Pnma PtSi(011) on Pnma GeS(100) | r2SCAN+rVV10 | minimum atom–atom distance between film and substrate 2.31 Å | interface dipole (ID) 0.91 eV
bromine in nickel at 500 K | r²SCAN | grain-boundary segregation free energy ΔG_seg -1.239 eV | most negative segregation energy -1.439 eV | ΔV per solute atom 8.072 Å3